Nb3AlC [Cmcm], dilute Sn solute by r²SCAN -> dissolution energy of tin -0.08 eV, solution energy of Sn referenced to its chemical potential at saturation 0.29 eV, ΔV_rel(Sn) 5.0 Å^3